Relaxed structures from a DFT study of As on Si's site at the C core of the Frank partial of vacancy type in SiC (P63mc)

They can include metastable forms and reference structures, such as a clean host or a free molecule. Learned potentials proposed many of the starting structures, and made any amorphous part.

The defect in the dipole's cell (AsC360Si359, charge -1), relaxed in r2SCAN:
720
Lattice="15.9459 -19.0004 0.0069 16.0182 19.0004 0.1043 0 0 12.3107" pbc="T T T"
Si 21.262 -10.877 0.049
C 15.937 -9.072 0.032
C 14.201 -6.49 0.045
C 21.253 -8.991 0.055
Si 19.474 -8.429 0.05
Si 24.799 -8.037 0.067
C 19.483 -6.543 0.068
Si 15.986 -5.929 0.062
Si 21.238 -5.86 0.072
C 16.036 -4.06 0.093
C 21.255 -3.997 0.088
C 10.725 -3.725 0.056
Si 17.8 -3.435 0.099
Si 12.561 -3.345 0.091
C 17.876 -1.564 0.131
Si 16.139 -0.935 0.142
Si 21.357 -0.904 0.13
C 8.961 2.838 0.12
C 14.288 3.407 0.147
C 19.488 3.422 0.135
Si 10.72 3.733 0.145
Si 21.249 3.981 0.128
Si 16.029 4.055 0.137
C 10.68 5.596 0.112
Si 7.113 5.754 0.069
C 21.274 5.848 0.1
C 16.007 5.929 0.114
Si 12.453 6.37 0.112
Si 17.769 6.569 0.107
C 7.125 7.659 0.067
C 12.465 8.25 0.094
C 17.767 8.464 0.088
Si 10.658 8.683 0.086
Si 15.99 9.077 0.088
C 10.663 10.563 0.068
C 12.711 -1.52 0.172
Si 11.004 -0.887 0.215
C 16.118 0.93 0.168
C 21.257 0.92 0.238
Si 14.385 1.547 0.184
Si 19.532 1.549 0.181
C 11.021 0.904 0.26
Si 9.189 0.976 0.342
As 6.206 0.346 1.193
C 8.008 -3.332 1.393
Si 4.44 -2.312 1.438
C 4.342 -0.369 1.435
C 25.274 0.464 1.431
C 16.773 -16.749 1.491
C 18.611 -14.191 1.536
C 13.232 -14.036 1.514
Si 15.027 -13.486 1.526
C 15.042 -11.568 1.549
C 9.73 -11.1 1.523
Si 13.285 -10.824 1.541
C 7.946 -8.391 1.502
Si 11.517 -8.153 1.539
C 6.169 -5.676 1.48
Si 7.977 -5.236 1.458
C 2.618 -2.905 1.456
Si 0.769 0.327 1.453
Si 27.183 0.529 1.526
Si 2.649 2.887 1.496
Si 20.395 -13.497 1.564
C 20.397 -11.573 1.582
Si 18.604 -10.988 1.569
C 18.598 -9.09 1.583
C 13.268 -8.932 1.555
C 23.925 -8.745 1.605
Si 16.83 -8.453 1.578
Si 22.119 -8.3 1.599
C 16.847 -6.566 1.599
C 22.119 -6.434 1.609
C 11.527 -6.273 1.553
Si 18.613 -5.933 1.609
Si 13.345 -5.836 1.586
Si 23.867 -5.705 1.604
C 18.65 -4.062 1.632
C 13.407 -3.988 1.627
C 23.845 -3.888 1.603
Si 15.19 -3.419 1.637
Si 20.401 -3.399 1.633
Si 9.826 -3.025 1.592
Si 25.494 -2.965 1.6
C 29.108 -2.934 1.583
Si 24.226 -1.086 1.563
C 30.885 -0.306 1.564
C 6.285 2.46 1.562
C 27.366 2.522 1.583
Si 29.182 3.026 1.594
Si 8.028 3.328 1.644
Si 23.877 3.791 1.588
C 8.026 5.23 1.622
C 23.931 5.644 1.599
C 18.638 5.932 1.648
Si 25.752 5.999 1.612
Si 9.774 6.1 1.644
Si 15.122 6.534 1.65
Si 20.415 6.503 1.637
C 9.796 7.983 1.628
Si 7.981 8.379 1.609
C 15.121 8.422 1.631
C 20.416 8.389 1.62
Si 23.993 8.717 1.612
Si 13.327 8.941 1.629
Si 18.655 9.076 1.623
C 13.318 10.841 1.61
C 18.642 10.977 1.607
Si 11.509 11.301 1.606
Si 22.204 11.412 1.603
Si 16.857 11.632 1.607
C 11.495 13.216 1.596
C 16.84 13.554 1.59
Si 13.215 14.09 1.59
Si 18.635 14.171 1.583
Si 14.966 16.756 1.571
C 15.285 -1.555 1.681
C 20.492 -1.542 1.665
Si 13.559 -0.919 1.706
Si 18.735 -0.933 1.673
C 13.557 0.924 1.73
C 18.684 0.929 1.714
Si 16.954 1.562 1.704
C 11.67 3.314 1.691
C 16.891 3.439 1.678
C 22.091 3.357 1.669
Si 13.403 3.986 1.681
Si 18.64 4.053 1.671
C 13.366 5.838 1.655
C 9.95 -1.193 1.778
Si 11.813 1.498 1.776
Si 22.177 1.501 1.807
C 8.747 -0.08 1.998
C 7.277 -0.531 2.582
Si 7.173 -2.518 2.876
Si 24.465 1.268 2.93
C 14.036 -16.691 3.026
Si 15.863 -16.095 3.035
Si 8.849 -7.855 3.041
C 8.837 -5.956 3.016
Si 5.313 -4.95 3.011
C 5.341 -3.001 2.975
C 1.678 -0.32 2.995
Si 3.501 0.316 2.983
C 3.56 2.253 3.036
C 15.909 -14.169 3.062
Si 17.706 -13.548 3.079
Si 12.379 -13.298 3.056
C 17.716 -11.63 3.102
C 12.384 -11.383 3.076
Si 15.94 -10.967 3.094
Si 21.26 -10.875 3.13
Si 10.635 -10.573 3.065
C 15.937 -9.072 3.11
C 21.252 -8.99 3.133
C 10.602 -8.681 3.071
Si 14.18 -8.367 3.101
Si 19.473 -8.428 3.128
Si 24.799 -8.037 3.145
C 14.201 -6.49 3.122
C 19.483 -6.543 3.145
C 24.801 -6.168 3.143
Si 15.986 -5.928 3.14
Si 10.667 -5.578 3.088
Si 26.52 -5.261 3.141
C 10.716 -3.714 3.131
Si 22.994 -3.309 3.142
C 26.492 -3.334 3.137
Si 28.156 -2.328 3.119
C 23.156 -1.418 3.125
C 28.065 -0.271 3.081
Si 29.95 0.355 3.103
Si 5.361 2.978 3.087
C 24.7 3.097 3.111
Si 26.539 3.321 3.128
C 5.358 4.918 3.112
C 26.601 5.248 3.149
Si 23.074 6.323 3.146
C 7.124 7.662 3.147
C 23.075 8.201 3.15
C 10.663 10.564 3.147
C 21.304 10.846 3.145
C 15.973 10.981 3.149
Si 14.173 11.553 3.146
Si 19.539 11.585 3.144
C 14.146 13.493 3.132
C 19.528 13.507 3.125
Si 15.926 14.187 3.127
C 15.898 16.116 3.112
Si 17.716 16.753 3.103
Si 21.239 -5.86 3.15
C 16.037 -4.06 3.171
C 21.256 -3.997 3.166
Si 17.8 -3.435 3.176
Si 12.556 -3.341 3.167
C 17.877 -1.563 3.208
C 12.694 -1.514 3.243
Si 16.139 -0.934 3.219
Si 21.358 -0.904 3.207
C 16.117 0.931 3.243
C 8.98 2.864 3.195
C 14.288 3.409 3.223
C 19.488 3.422 3.213
Si 10.728 3.742 3.221
Si 21.25 3.981 3.205
Si 16.029 4.055 3.214
C 10.685 5.602 3.189
Si 7.109 5.758 3.153
C 21.274 5.848 3.178
C 16.007 5.93 3.191
Si 12.455 6.373 3.19
Si 17.77 6.57 3.184
C 12.466 8.252 3.172
C 17.767 8.464 3.165
Si 10.659 8.683 3.164
Si 21.321 8.953 3.156
Si 15.99 9.077 3.166
Si 10.982 -0.877 3.289
C 11.035 0.912 3.342
C 21.257 0.92 3.315
Si 14.383 1.549 3.259
Si 19.533 1.549 3.259
Si 9.215 1.018 3.435
Si 6.336 0.253 4.295
Si 7.973 -5.225 4.533
C 7.999 -3.313 4.466
C 2.626 -2.899 4.534
Si 4.453 -2.3 4.509
C 4.479 -0.348 4.451
Si 0.762 0.327 4.537
C 25.273 0.464 4.509
C 16.769 -16.748 4.573
C 18.607 -14.189 4.618
C 13.231 -14.036 4.592
Si 15.026 -13.486 4.604
Si 20.39 -13.489 4.65
C 15.041 -11.567 4.627
C 9.729 -11.1 4.6
Si 18.602 -10.985 4.649
Si 13.284 -10.823 4.619
C 13.268 -8.931 4.632
C 7.945 -8.39 4.579
Si 11.516 -8.151 4.615
C 11.525 -6.269 4.627
C 6.167 -5.673 4.556
Si 24.225 -1.086 4.641
C 30.881 -0.306 4.647
Si 27.183 0.529 4.605
C 6.333 2.307 4.575
Si 2.644 2.89 4.577
C 20.394 -11.568 4.666
C 18.597 -9.089 4.661
C 23.925 -8.745 4.683
Si 16.83 -8.453 4.655
Si 22.119 -8.3 4.677
C 16.848 -6.566 4.676
C 22.119 -6.434 4.687
Si 18.614 -5.933 4.687
Si 13.345 -5.835 4.661
Si 23.867 -5.705 4.682
C 18.651 -4.062 4.709
C 13.405 -3.986 4.701
C 23.845 -3.888 4.681
Si 15.189 -3.418 4.713
Si 20.401 -3.399 4.711
Si 9.822 -3.015 4.67
Si 25.494 -2.965 4.678
C 29.108 -2.934 4.661
C 20.493 -1.542 4.742
Si 18.737 -0.933 4.749
C 27.366 2.522 4.661
Si 29.181 3.026 4.673
Si 8.031 3.311 4.711
C 22.091 3.357 4.747
Si 23.877 3.791 4.666
Si 18.641 4.054 4.749
C 8.024 5.221 4.699
C 23.931 5.644 4.677
C 13.368 5.84 4.732
C 18.638 5.932 4.726
Si 25.751 5.999 4.69
Si 9.774 6.097 4.721
Si 15.124 6.535 4.727
Si 20.415 6.504 4.715
C 9.796 7.981 4.705
Si 7.981 8.379 4.687
C 15.121 8.422 4.709
C 20.416 8.39 4.698
Si 23.992 8.718 4.689
Si 13.328 8.941 4.707
Si 18.655 9.076 4.701
C 13.318 10.841 4.689
C 18.642 10.976 4.686
Si 11.51 11.302 4.684
Si 22.203 11.413 4.681
Si 16.858 11.633 4.685
C 11.495 13.216 4.674
C 16.841 13.556 4.668
Si 13.215 14.09 4.669
Si 18.639 14.175 4.661
Si 14.966 16.756 4.651
C 15.282 -1.554 4.755
Si 13.556 -0.917 4.779
C 13.564 0.925 4.807
C 18.685 0.929 4.79
Si 16.954 1.562 4.78
C 11.675 3.318 4.768
C 16.891 3.44 4.755
Si 13.407 3.988 4.759
C 9.956 -1.185 4.858
Si 11.825 1.502 4.856
Si 22.177 1.501 4.885
C 8.766 -0.071 5.082
C 7.285 -0.556 5.65
Si 7.185 -2.505 5.966
Si 3.557 0.313 6.025
Si 24.464 1.268 6.008
C 14.036 -16.69 6.105
Si 15.862 -16.095 6.115
C 15.908 -14.169 6.141
Si 12.378 -13.298 6.134
Si 10.635 -10.573 6.142
C 10.601 -8.681 6.147
Si 8.848 -7.854 6.116
C 8.837 -5.952 6.089
Si 5.316 -4.945 6.09
C 5.349 -2.998 6.052
C 1.712 -0.321 6.057
C 3.577 2.245 6.101
Si 5.394 2.921 6.125
Si 17.704 -13.549 6.157
C 17.714 -11.631 6.181
C 12.383 -11.383 6.154
Si 15.94 -10.967 6.172
Si 21.262 -10.875 6.209
C 15.937 -9.072 6.187
C 21.253 -8.99 6.212
Si 14.18 -8.367 6.177
Si 19.474 -8.429 6.206
Si 24.799 -8.037 6.223
C 14.202 -6.49 6.197
C 19.483 -6.543 6.223
C 24.801 -6.168 6.221
Si 15.987 -5.929 6.216
Si 21.239 -5.86 6.228
Si 10.667 -5.577 6.163
Si 26.521 -5.26 6.219
C 16.038 -4.06 6.246
C 21.255 -3.997 6.244
C 10.717 -3.714 6.204
Si 12.558 -3.341 6.242
Si 22.993 -3.309 6.22
C 26.492 -3.334 6.215
Si 28.156 -2.328 6.197
C 23.155 -1.418 6.203
C 28.064 -0.27 6.16
Si 29.95 0.355 6.183
C 24.7 3.097 6.189
Si 26.538 3.321 6.206
C 5.375 4.883 6.171
C 26.601 5.248 6.227
Si 7.113 5.75 6.227
Si 23.073 6.323 6.223
C 7.125 7.657 6.224
C 23.075 8.201 6.226
C 12.467 8.252 6.25
C 17.767 8.464 6.243
Si 10.659 8.682 6.242
Si 21.321 8.953 6.233
Si 15.991 9.078 6.244
C 10.663 10.563 6.224
C 21.305 10.847 6.222
C 15.974 10.982 6.227
Si 14.174 11.553 6.224
Si 19.54 11.587 6.221
C 14.148 13.494 6.209
C 19.531 13.509 6.203
Si 15.928 14.189 6.205
C 15.903 16.118 6.19
Si 17.726 16.754 6.179
Si 17.801 -3.435 6.252
C 17.878 -1.564 6.284
C 12.701 -1.515 6.319
Si 16.141 -0.934 6.293
Si 21.357 -0.904 6.285
C 16.122 0.93 6.319
Si 14.39 1.549 6.335
Si 19.532 1.549 6.336
C 8.984 2.861 6.27
C 14.29 3.409 6.301
C 19.487 3.422 6.29
Si 10.731 3.742 6.298
Si 21.249 3.981 6.283
Si 16.03 4.056 6.292
C 10.685 5.602 6.266
C 21.274 5.848 6.255
C 16.008 5.93 6.269
Si 12.456 6.373 6.268
Si 17.77 6.57 6.262
Si 10.992 -0.876 6.365
C 11.046 0.914 6.418
C 21.256 0.92 6.393
Si 9.227 1.016 6.516
Si 6.348 0.239 7.365
C 8.008 -3.322 7.547
C 4.49 -0.352 7.526
C 16.778 -16.75 7.647
C 6.17 -5.674 7.634
Si 7.978 -5.228 7.611
C 2.632 -2.898 7.613
Si 4.463 -2.302 7.587
Si 0.785 0.326 7.607
C 25.273 0.464 7.587
C 6.343 2.294 7.648
Si 2.657 2.882 7.648
C 18.613 -14.195 7.692
C 13.231 -14.036 7.67
Si 15.026 -13.486 7.682
Si 20.401 -13.511 7.717
C 15.041 -11.568 7.705
C 20.399 -11.582 7.738
C 9.73 -11.101 7.677
Si 18.606 -10.991 7.725
Si 13.285 -10.823 7.696
C 18.599 -9.093 7.739
C 13.269 -8.932 7.71
Si 16.831 -8.454 7.733
C 7.945 -8.392 7.654
Si 11.517 -8.153 7.691
C 11.529 -6.273 7.701
Si 13.347 -5.837 7.737
Si 9.83 -3.021 7.746
C 29.111 -2.933 7.739
Si 24.225 -1.086 7.719
C 30.894 -0.305 7.721
Si 27.182 0.529 7.682
C 27.365 2.522 7.739
Si 23.876 3.791 7.743
C 16.844 13.557 7.746
Si 13.217 14.091 7.746
Si 18.642 14.176 7.74
Si 14.971 16.757 7.728
C 23.925 -8.746 7.76
Si 22.12 -8.3 7.754
C 16.848 -6.566 7.754
C 22.12 -6.434 7.765
Si 18.613 -5.933 7.764
Si 23.867 -5.705 7.76
C 18.65 -4.062 7.787
C 13.41 -3.989 7.774
C 23.845 -3.888 7.759
Si 15.193 -3.419 7.788
Si 20.401 -3.399 7.789
Si 25.493 -2.965 7.756
C 15.291 -1.556 7.829
C 20.492 -1.542 7.82
Si 18.735 -0.933 7.827
Si 29.18 3.026 7.75
Si 8.036 3.303 7.786
C 11.677 3.318 7.846
C 16.89 3.439 7.833
C 22.09 3.357 7.825
Si 13.408 3.988 7.837
Si 18.64 4.053 7.827
C 8.026 5.216 7.776
C 23.931 5.644 7.754
C 13.369 5.84 7.81
C 18.638 5.932 7.804
Si 25.751 5.999 7.767
Si 9.775 6.095 7.798
Si 15.124 6.536 7.805
Si 20.415 6.503 7.792
C 9.796 7.979 7.783
Si 7.981 8.376 7.764
C 15.122 8.423 7.787
C 20.416 8.39 7.776
Si 23.992 8.717 7.766
Si 13.328 8.941 7.785
Si 18.656 9.076 7.779
C 13.319 10.841 7.766
C 18.643 10.977 7.764
Si 11.51 11.301 7.761
Si 22.205 11.414 7.759
Si 16.859 11.634 7.763
C 11.496 13.216 7.751
C 9.972 -1.19 7.931
Si 13.569 -0.919 7.851
C 13.574 0.924 7.882
C 18.684 0.929 7.869
Si 11.837 1.503 7.929
Si 16.954 1.561 7.859
Si 22.176 1.501 7.962
C 8.781 -0.081 8.147
C 7.31 -0.564 8.697
Si 7.202 -2.505 9.048
C 5.36 -2.996 9.133
C 1.722 -0.321 9.136
Si 3.57 0.31 9.104
Si 24.464 1.268 9.086
C 14.038 -16.69 9.18
Si 15.866 -16.096 9.189
C 15.91 -14.17 9.217
Si 17.707 -13.552 9.232
Si 12.378 -13.298 9.212
C 12.384 -11.384 9.231
Si 15.941 -10.967 9.249
Si 10.636 -10.575 9.219
C 10.604 -8.684 9.225
Si 8.852 -7.862 9.191
C 8.846 -5.97 9.161
Si 10.673 -5.586 9.237
Si 5.322 -4.944 9.168
C 28.067 -0.27 9.235
C 3.584 2.241 9.179
Si 5.401 2.913 9.202
C 5.379 4.877 9.248
C 17.715 -11.633 9.257
Si 21.263 -10.879 9.282
C 15.937 -9.072 9.265
C 21.254 -8.992 9.288
Si 14.18 -8.367 9.255
Si 19.474 -8.43 9.283
Si 24.799 -8.037 9.3
C 14.201 -6.49 9.276
C 19.483 -6.544 9.301
C 24.801 -6.168 9.298
Si 15.986 -5.929 9.294
Si 21.239 -5.86 9.306
Si 26.521 -5.26 9.297
C 16.036 -4.06 9.325
C 21.255 -3.997 9.322
C 10.732 -3.727 9.273
Si 17.8 -3.435 9.331
Si 12.568 -3.346 9.316
Si 22.993 -3.309 9.297
C 26.492 -3.334 9.292
Si 28.157 -2.328 9.274
C 23.155 -1.418 9.281
Si 29.954 0.355 9.256
C 24.699 3.097 9.266
Si 26.538 3.321 9.284
C 26.601 5.248 9.305
C 10.685 5.599 9.344
Si 7.115 5.747 9.303
C 21.274 5.848 9.333
C 16.007 5.93 9.347
Si 23.074 6.323 9.301
Si 12.455 6.372 9.345
Si 17.77 6.57 9.34
C 7.126 7.655 9.301
C 23.075 8.201 9.304
C 12.466 8.251 9.327
C 17.767 8.464 9.321
Si 10.659 8.681 9.32
Si 21.321 8.953 9.311
Si 15.991 9.078 9.322
C 10.663 10.563 9.302
C 21.305 10.846 9.3
C 15.974 10.982 9.305
Si 14.174 11.554 9.302
Si 19.541 11.588 9.299
C 14.149 13.495 9.287
C 19.535 13.511 9.281
Si 15.93 14.19 9.283
C 15.906 16.119 9.267
Si 17.73 16.753 9.256
C 17.877 -1.564 9.363
C 12.726 -1.522 9.388
Si 11.026 -0.883 9.429
Si 16.14 -0.935 9.373
Si 21.357 -0.904 9.363
C 16.12 0.929 9.4
Si 14.387 1.547 9.417
Si 19.532 1.549 9.415
C 8.986 2.852 9.35
C 14.288 3.407 9.381
C 19.487 3.422 9.368
Si 10.731 3.739 9.376
Si 21.249 3.981 9.361
Si 16.029 4.055 9.37
C 11.063 0.909 9.486
C 21.256 0.92 9.471
Si 9.251 1.007 9.574
Si 6.352 0.247 10.472
C 8.04 -3.375 10.608
C 4.499 -0.353 10.627
C 16.778 -16.75 10.722
C 13.232 -14.036 10.747
C 7.947 -8.391 10.733
C 6.174 -5.676 10.712
Si 7.99 -5.255 10.681
C 2.634 -2.897 10.692
Si 4.469 -2.301 10.666
Si 0.776 0.326 10.679
C 25.274 0.464 10.664
C 6.344 2.3 10.745
Si 2.657 2.883 10.723
C 18.614 -14.195 10.767
Si 15.027 -13.487 10.759
Si 20.399 -13.503 10.789
C 15.042 -11.568 10.782
C 20.398 -11.578 10.812
C 9.73 -11.101 10.755
Si 18.605 -10.99 10.801
Si 13.285 -10.824 10.774
C 18.598 -9.092 10.816
C 13.269 -8.932 10.788
C 23.925 -8.746 10.837
Si 16.83 -8.454 10.81
Si 22.119 -8.301 10.831
Si 11.517 -8.154 10.77
C 16.847 -6.566 10.832
C 22.119 -6.435 10.842
C 11.527 -6.273 10.783
Si 18.613 -5.933 10.842
Si 13.345 -5.837 10.817
Si 23.867 -5.705 10.837
C 23.845 -3.888 10.836
Si 9.855 -3.045 10.815
Si 25.493 -2.965 10.833
C 29.11 -2.933 10.815
Si 24.225 -1.086 10.796
C 30.89 -0.305 10.794
Si 27.183 0.529 10.759
C 27.366 2.522 10.816
Si 29.182 3.026 10.827
Si 23.876 3.791 10.821
C 23.931 5.644 10.832
Si 25.751 5.999 10.845
Si 7.981 8.377 10.841
Si 23.993 8.717 10.844
C 13.318 10.841 10.844
C 18.643 10.978 10.841
Si 11.51 11.301 10.839
Si 22.204 11.412 10.836
Si 16.859 11.634 10.84
C 11.496 13.216 10.829
C 16.844 13.557 10.824
Si 13.216 14.091 10.823
Si 18.643 14.177 10.817
Si 14.969 16.757 10.803
C 18.65 -4.062 10.865
C 13.408 -3.988 10.857
Si 15.191 -3.419 10.869
Si 20.4 -3.399 10.867
C 15.287 -1.556 10.912
C 20.491 -1.542 10.898
Si 13.562 -0.921 10.936
Si 18.735 -0.933 10.906
C 18.684 0.929 10.947
Si 16.954 1.561 10.938
Si 8.033 3.302 10.866
C 11.67 3.312 10.928
C 16.89 3.439 10.911
C 22.091 3.357 10.902
Si 13.404 3.985 10.917
Si 18.64 4.053 10.905
C 8.026 5.215 10.854
C 13.367 5.837 10.888
C 18.638 5.931 10.881
Si 9.773 6.094 10.876
Si 15.123 6.534 10.883
Si 20.415 6.503 10.87
C 9.796 7.979 10.861
C 15.121 8.422 10.864
C 20.416 8.39 10.853
Si 13.327 8.94 10.862
Si 18.656 9.076 10.856
C 10.047 -1.221 10.989
C 13.564 0.921 10.967
Si 11.824 1.496 11.013
Si 22.177 1.501 11.04
C 8.844 -0.171 11.158
C 7.495 -0.768 11.471
Si 7.23 -2.555 12.087
C 8.842 -5.964 12.249
Si 5.323 -4.943 12.245
C 5.366 -2.983 12.211
C 1.696 -0.322 12.209
Si 3.526 0.312 12.181
Si 24.465 1.268 12.163
C 14.038 -16.691 12.257
Si 15.865 -16.096 12.266
C 15.911 -14.17 12.294
Si 17.708 -13.55 12.309
Si 12.379 -13.299 12.289
C 17.716 -11.632 12.334
C 12.384 -11.384 12.309
Si 15.941 -10.967 12.326
Si 10.636 -10.574 12.297
C 10.604 -8.683 12.304
Si 14.18 -8.367 12.333
Si 8.851 -7.86 12.274
Si 10.67 -5.586 12.323
C 28.066 -0.27 12.312
Si 29.953 0.355 12.334
C 3.577 2.245 12.261
Si 5.383 2.952 12.281
C 24.7 3.097 12.344
C 5.37 4.901 12.323
C 15.9 16.117 12.344
Si 17.721 16.751 12.33
C 24.801 -6.168 12.376
Si 26.521 -5.26 12.374
Si 22.993 -3.309 12.375
C 26.492 -3.334 12.37
Si 28.157 -2.328 12.351
C 23.155 -1.418 12.358
Si 26.539 3.321 12.361
C 26.601 5.248 12.382
Si 23.074 6.323 12.379
C 23.076 8.201 12.383
Si 21.321 8.952 12.389
C 21.305 10.845 12.378
C 15.974 10.981 12.382
Si 14.174 11.553 12.379
Si 19.542 11.588 12.376
C 14.147 13.494 12.364
C 19.535 13.512 12.359
Si 15.927 14.188 12.36
